DFT results

## La2AuZn3 [Pmm2]
DFT-r2SCAN results
a: 3.783 Å
b: 4.577 Å
c-axis lattice parameter: 8.008 Å
mass density: 8.036 g/cm3
mean nearest-neighbor separation: 2.827 Å
mean interatomic distance between zinc and its 3 nearest neighbouring atoms: 2.641 Å

## Au2Ga2S3Se [P3m1], at 3 GPa
r2SCAN+D3(BJ) results
a: 3.782 Å
c-axis lattice parameter: 14.36 Å
mass density: 6.615 g/cm3
mean nearest-neighbor separation: 2.360 Å
mean distance between the gold site and the 4 closest atoms: 2.447 Å